monoclinic ZrO2 (P21/c), Si on Zr's site next to interstitial H, charge +1 by r²SCAN (remark: such values missed their lab check, which had only other elements) => Zr 3d E$_{B}$(defective) − E$_{B}$(pristine) in the initial-state picture for an atom 3.3 Å from the defect centre 0.27 eV, Zr 3d E$_{B}$(defective) − E$_{B}$(pristine) in the initial-state picture for an atom 3.4 Å from the defect centre 0.04 eV, Zr 3d E$_{B}$(defective) − E$_{B}$(pristine) in the initial-state picture for an atom 3.5 Å from the defect centre 0.58 eV, Zr 3d E$_{B}$(defective) − E$_{B}$(pristine) in the initial-state picture for an atom 3.6 Å from the defect centre 0.08 eV, Zr 3d E$_{B}$(defective) − E$_{B}$(pristine) in the initial-state picture for an atom 3.7 Å from the defect centre 0.09 eV, Zr 3d E$_{B}$(defective) − E$_{B}$(pristine) in the initial-state picture for an atom 4.0 Å from the defect centre 0.23 eV